DFT results

formula, method, valence band offset ΔE_v (positive if lower in FeS₂) [eV], conduction band offset ΔE_c (positive if lower in FeS₂) [eV]
cubic FeS₂(100) covered by cubic SrTiO₃(100), r2SCAN+rVV10 with HSE06 band edges, -0.0596, 1.04